compound  case  theory  remark  result
otherwise hydrogen-terminated 4H-SiC(0001) surface with steps one bilayer high  reaction SiHCl(g) → SiHCl* (addition to dangling bonds; the Si atom bridges the two sites) at an atom of a step's edge and a top atom bonded to it (bare C and bare Si), lateral cell area of 2.62 nm²  HSE06-D3(BJ)//r2SCAN+rVV10  not checked against measurements  E<sub>rxn</sub> (product vs. separated reactants) -3.30 eV
elementary step Ti(NH)I<sub>2</sub>* + H* → Ti(NH)I* + HI* on N/Ti-terminated TiN(100)  -  rev-vdW-DF2  this method puts whole depositions too far uphill  surface reaction energy ΔE, each adsorbate in its own cell 2.07 eV
clean (0001) surface of ruthenium  reaction HfCp(NMe2)3 → Hf(C5H5)(NMe2)2* + NMe2* (HfCp(NMe2)3 = (cyclopentadienyl)tris(dimethylamido)hafnium) at a full inhibitor layer of HCOOH (bound by HCOOH → CHO2* + ½ H2; 7.6 per nm²), less one molecule per cell,, slab cell with a surface area of 1.57 nm²  r2SCAN+rVV10  not checked against measurements; the inhibitors move aside, over an unknown barrier  energy of the adsorbed products relative to the separated reactants -0.91 eV
reaction CNH* → NH* + C* on the Si-terminated tetragonal WSi<sub>2</sub>(112) surface  -  RPBE//rev-vdW-DF2  not checked against measurements; the surface itself rearranges  surface reaction energy ΔE, each adsorbate in its own cell -0.29 eV
a-Si:H with 10 at.% H (H<sub>12</sub>Si<sub>108</sub> model)  reaction Si-H + H2O → Si-OH + H2 of one molecule with one Si-H bond, at one 1.5 Å bond picked as typical, with the attacked Si bonded to 2 H and 2 Si, and the leaving H to 1 Si  r2SCAN+rVV10  this method missed its lab check on reaction energies; a learned potential made the glass; some cells of the glass have a lower form  ΔE<sub>r</sub> (free gas + empty glass → reacted glass + free gaseous byproduct, < 0 if favorable) -0.66 eV
dissociation of adsorbed Mo(CH<sub>2</sub>CHCHCH<sub>2</sub>)<sub>2</sub> into adsorbed Mo(CH<sub>2</sub>CHCHCH<sub>2</sub>)(CH<sub>2</sub>CHCCH<sub>2</sub>) and H on Mo(110)  -  RPBE//rev-vdW-DF2  this method puts whole depositions too far uphill  surface reaction energy ΔE, each adsorbate in its own cell -0.23 eV
clean (111) surface of copper  reaction nPrCOOH → C4H7O2* + H* (by O-H scission; nPrCOOH = butanoic acid), slab cell with a surface area of 0.88 nm²  optB88-vdW//r2SCAN+rVV10  not checked against measurements  ΔE<sub>r</sub> for forming the adsorbed products from the non-interacting reactants, with the surface annealed -0.94 eV
amorphous HfO<sub>2</sub> with 6.7 OH per 100 Å² of surface  reaction O-H* + Hf(MeCp)2Me(OMe) → O-Hf(MeCp)2(OMe)* + CH4 (Hf(MeCp)2Me(OMe) = methoxo(methyl)bis(methylcyclopentadienyl)hafnium) at a full inhibitor layer of acetylacetone (enol) (bound by Hacac + OH* → C5H7O2* + H2O; 3.3 per nm²), slab cell with a surface area of 1.19 nm²  ωB97M-V//r2SCAN+rVV10  not checked against measurements; a surface atom is drawn up, over an unknown barrier; one patch of a glass that a learned potential made; the separated products may be too high  E(separated products) − E(separated reactants) 0.24 eV
W(110) whose terrace holds 5.3 Cl atoms per nm²  etch step *WOCl2 + *Cl → WOCl3(g) (the W is an adatom, and takes Cl from the terrace), A = 1.13 nm² per surface cell  r2SCAN+rVV10  not checked against measurements  energy of reaction to the adsorbed products, desorption energy not included 0.43 eV; ΔE<sub>r</sub> to the lowest-energy adsorbed product found 0.10 eV
SiH(CH<sub>3</sub>)<sub>2</sub>(ads) → SiHCH<sub>3</sub>(ads) + CH<sub>3</sub>(ads) on Ni(111)  -  r2SCAN+rVV10//rev-vdW-DF2  not checked against measurements  surface reaction energy ΔE, each adsorbate in its own cell -0.04 eV
amorphous SiO<sub>2</sub> with 4.1 OH per 100 Å² of surface  reaction O-H* + Ru(tmm)(CO)3 → O-Ru(CO)3(tmm·H)* (Ru(tmm)(CO)3 = tricarbonyl(trimethylenemethane)ruthenium) at a full inhibitor layer of pivalic acid (bound by tBuCOOH + OH* → C5H9O2* + H2O; 2.8 per nm²), less one molecule per cell,, slab cell with a surface area of 1.45 nm²  HSE06-D3(BJ)//r2SCAN+rVV10  not checked against measurements; one patch of a glass that a learned potential made; the slab has a lower form  energy of the adsorbed products relative to the separated reactants -0.43 eV
otherwise H-covered Si(110)  reaction GeH3* → GeH* + H2(g) (elimination from an adsorbed fragment; the group's H leaves with one of its own H atoms) at two bonded surface atoms (Ge-GeH3 and Ge-H), 1.25 nm² cell  RPBE//r2SCAN+rVV10  not checked against measurements; the surface rearranged as it relaxed  reaction energy ΔE<sub>r</sub> to the isolated products 1.12 eV; E<sub>rxn</sub>, adsorbed final state, no desorption 1.20 eV; desorption energy of the gaseous product -0.07 eV
surface step CH<sub>2</sub>CNCH* + O* → CHCNCH* + OH* on the (111) face of iridium  -  r2SCAN+rVV10//rev-vdW-DF2  not checked against measurements  surface reaction energy ΔE, each adsorbate in its own cell -0.06 eV
Cl-capped silicon (100)-(2×1) surface, one Cl on each atom of the dimers  reaction MoO2Cl2 → MoO2Cl2(Cl)* (in which the surface's Si-Cl bond parts, with what it took from the surface in brackets), slab cell with a surface area of 1.18 nm²  HSE06-D3(BJ)//r2SCAN+rVV10  not checked against measurements  energy of the adsorbed products relative to the separated reactants -0.55 eV
the reaction RhCl3* → RhCl2* + Cl* on Rh(111)  -  r2SCAN+rVV10//rev-vdW-DF2  this method puts whole depositions too far uphill; the slab's lower magnetic state isn't used  surface reaction energy ΔE, each adsorbate in its own cell -0.42 eV
porous carbon-doped oxide (SiCOH) with a methyl-to-silicon ratio of 2:3 (Si<sub>27</sub>C<sub>18</sub>O<sub>45</sub>H<sub>54</sub> supercell)  reaction Si-CH3 + H2O → Si-OH + CH4 of one molecule with one Si-CH3 bond, a single 1.84 Å bond, picked for its low product energy, between the attacked Si (bound to 3 O, 1 C) and the leaving C (bound to 3 H, 1 Si, angles to the bond 110°, 111°, 111°)  r2SCAN on r2SCAN+rVV10 geometries  the same calculation in r2SCAN+rVV10 missed its lab check on reaction energies; the glass is a bond-switching model  ΔE<sub>r</sub> (free gas + empty glass → reacted glass + free gaseous byproduct, < 0 if favorable) -1.36 eV
bond scission in MoO<sub>2</sub>Br<sub>2</sub>* yielding MoO<sub>2</sub>Br* + Br* on hexagonal MoSi<sub>2</sub>(10-11) terminated by Si atoms  -  rev-vdW-DF2  this method puts whole depositions too far uphill; the surface itself rearranges  surface reaction energy ΔE, each adsorbate in its own cell -0.52 eV
reaction Ni(tmeda)Cl2* + Si* → Ni(tmeda)Cl* + SiCl* on Ni/Si-terminated NiSi(111)  tmeda: tetramethylethylenediamine  RPBE//rev-vdW-DF2  this method puts whole depositions too far uphill  surface reaction energy ΔE, each adsorbate in its own cell -1.49 eV
SiF<sub>3</sub>I* → SiF<sub>3</sub>* + I* on C49 TiSi<sub>2</sub>(021) (Si-terminated, a < c < b setting)  -  rev-vdW-DF2  not checked against measurements  surface reaction energy ΔE, each adsorbate in its own cell -1.42 eV
amorphous TiO<sub>2</sub> with 4.1 OH per 100 Å² of surface  reaction O-H* + Ru(tmm)(CO)3 → O-Ru(CO)3(tmm·H)* (Ru(tmm)(CO)3 = tricarbonyl(trimethylenemethane)ruthenium) at a full inhibitor layer of acetylacetone (enol) (bound by Hacac + OH* → C5H7O2* + H2O; 2.0 per nm²), slab cell with a surface area of 1.46 nm²  optB88-vdW//r2SCAN+rVV10  not checked against measurements; one patch of a glass that a learned potential made  energy of the adsorbed products relative to the separated reactants -0.53 eV
Cu<sub>2</sub>O(100) with 5.6 bridging OH/nm² (model of native copper oxide)  reaction [C2H3O2]* + Hf(NMe2)4 → NMe2* + [C2H3O2]Hf(NMe2)3* (Hf(NMe2)4 = tetrakis(dimethylamido)hafnium) at a full inhibitor layer of acetic acid (bound by AcOH + OH* → C2H3O2* + H2O; 5.6 per nm²), slab cell with a surface area of 1.43 nm²  r2SCAN+rVV10  not checked against measurements; in the adsorbed product the ligand only bridges to the surface  energy of the adsorbed products relative to the separated reactants -0.34 eV
the reaction Si3H8* + Cl* → SiH3SiH2SiH2* + HCl* on Ru/Si-terminated CsCl-type RuSi(110)  -  rev-vdW-DF2  not checked against measurements; an adsorbate has partly split  surface reaction energy ΔE, each adsorbate in its own cell 0.89 eV
amorphous Si3N4 with 4.3 NH2 and 4.3 NH per nm²  reaction N-H* + Ti(NMe2)4 → N-Ti(NMe2)3* + HNMe2 (Ti(NMe2)4 = tetrakis(dimethylamido)titanium), 1.16 nm² cell  ωB97M-V//r2SCAN+rVV10  not checked against measurements; its edge-sharing tetrahedra may be unusually reactive; one patch of a glass that a learned potential made; the slab has a lower form  energy of the adsorbed products relative to the separated reactants -0.95 eV; E(separated products) − E(separated reactants) -0.77 eV; desorption energy of the gaseous by-product 0.18 eV
reaction Ni(CH2CHCH2)(Cp)* + H* → Ni(Cp)* + CH3CHCH2* on Al/Ni-terminated NiAl(110)  -  rev-vdW-DF2  this method puts whole depositions too far uphill  surface reaction energy ΔE, each adsorbate in its own cell -1.52 eV
surface reaction Mo(NH<sub>2</sub>)(CO)<sub>4</sub>(ads) → Mo(NH)(CO)<sub>4</sub>(ads) + H(ads) on the Mo/N-terminated (001) plane of β-Mo<sub>2</sub>N  -  rev-vdW-DF2  this method puts whole depositions too far uphill  surface reaction energy ΔE, each adsorbate in its own cell -0.03 eV
reaction Sc(CH3CH(CH2)CH3)I2* → Sc(CH3C(CH2)CH3)I2* + H* on Al/Sc-terminated Al3Sc(111)  -  r2SCAN+rVV10//rev-vdW-DF2  this method puts whole depositions too far uphill  surface reaction energy ΔE, each adsorbate in its own cell -0.03 eV
disordered RuO2 layer on Ru(0001), with 3.8 OH per nm² (a model of ruthenium's native oxide)  reaction OH* + BuSH → SBu* + H2O (BuSH = butanethiol), 1.57 nm² cell  optB88-vdW//r2SCAN+rVV10  not checked against measurements; its electronic state is in doubt; one patch of a glass that a learned potential made; other bonds change too  E(separated products) − E(separated reactants) -0.91 eV; desorption energy of the gaseous by-product 1.05 eV
AlN(0001), with NH2 on three in four of the top Al atoms and NH3 on the rest  reaction N-H* + RuCpEt(CO)2 → N-Ru(C5H5)(CO)2* + C2H6 (RuCpEt(CO)2 = dicarbonyl(cyclopentadienyl)(ethyl)ruthenium), 1.00 nm² cell  r2SCAN+rVV10  not checked against measurements; the polar slab has an unscreened field  energy of the adsorbed products relative to the separated reactants 0.13 eV; E(separated products) − E(separated reactants) 0.46 eV; desorption energy of the gaseous by-product 0.33 eV
hydrogenated amorphous carbon (a-C:H) with 36% H (modelled as C96H54)  reaction C=C + H2O → C(OH)-CH of one molecule with one C=C bond, mean over 3 typical bonds  r2SCAN+rVV10  this method missed its lab check on reaction energies; the glass is a bond-switching model  product-state energy with the free molecule plus empty glass as the zero of energy (negative = more stable) 0.57 eV
Al(C<sub>2</sub>H<sub>5</sub>)I<sub>2</sub>* dissociation into AlI<sub>2</sub>* and C<sub>2</sub>H<sub>5</sub>* on the Al-terminated θ-CuAl<sub>2</sub>(001) surface  -  r2SCAN+rVV10//rev-vdW-DF2  this method puts whole depositions too far uphill  surface reaction energy ΔE, each adsorbate in its own cell 0.07 eV
hydrogen transfer from adsorbed CH<sub>3</sub>OH to the N-terminated ε-TaN(10-11) surface to form adsorbed CH<sub>2</sub>OH  -  optB88-vdW//rev-vdW-DF2  not checked against measurements  surface reaction energy ΔE, each adsorbate in its own cell -0.61 eV
amorphous-phase MgSiO<sub>3</sub>  reaction Si-O + NH3 → Si-NH2 + H-O of one molecule with one Si-O bond, one typical bond, r = 1.63 Å, θ(Si–O–Si) = 125°, nearest neighbors of attacked Si: 4 O, of leaving O: 2 Si  r2SCAN+rVV10  this method missed its lab check on reaction energies; a learned potential made the glass; other bonds change too; the search is unsure in glasses with a metal  product-state energy with the free molecule plus empty glass as the zero of energy (negative = more stable) 1.68 eV